Simulation summary

Formula & Symmetry & Theory & Remark & ω$_{max}$(Γ) [cm⁻¹] \\
\hline
samarium yttrium tantalum oxide SmY$_2$Ta$_3$O$_{12}$ & P2/c, monoclinic & r2SCAN meta-GGA & without LO-TO splitting & 829 \\
lithium rhenium oxide LiReO$_4$ & I4$_1$/a, tetragonal & r2SCANh & without LO-TO splitting & 1014 \\